## Ga2O3 in the amorphous phase, O atom (neighbours Ga at 1.87 Å (which has 4 O), Ga at 1.88 Å (5 O), Ga at 1.99 Å (4 O); 2.6 Å from the defect) at an O vacancy holding one H (charge 0; as H on metal; the missing O was bonded to 3 Ga; nearest metals Ga at 1.5 Å, Ga at 1.7 Å, Ga at 2.7 Å, Ga at 2.8 Å and Ga at 3.4 Å)
r²SCAN results
remark: a learned potential made the glass; this form is never the stable one in HSE06
s contribution to the local spin moment in the PAW sphere: 0.008 electrons
p component of the local spin magnetization in the PAW sphere: 0.038 electrons

## InGaZnO4 in the amorphous phase, O atom (neighbours Ga at 1.83 Å (which has 3 O), Ga at 1.87 Å (4 O), Zn at 2.12 Å (4 O); 2.51 Å from the defect) at an O vacancy holding one H (charge 0; as H on metal; the missing O was bonded to 1 In, 1 Ga and 2 Zn; nearest metals Zn at 2.0 Å, Zn at 2.0 Å, Ga at 2.5 Å, In at 2.6 Å and Ga at 3.3 Å)
HSE06 on r²SCAN geometries results
remark: a learned potential made the glass; this form is never the stable one in HSE06
s contribution to the local spin moment in the PAW sphere: 0.007 electrons
p component of the local spin magnetization in the PAW sphere: 0.079 electrons